Simulation summary

PBEsol gives the (100) surface of orthorhombic PtSi (Pnma) (11.1 Å film) a work function of 5.07 eV. Measurements on PtSi (Pnma) find a work function of 5.4 eV (approximate mid-value of reported values).

rVV10 predicts that fcc Cu has a N(E) within ~0.4 eV of E_F of 0.283 states/eV per atom.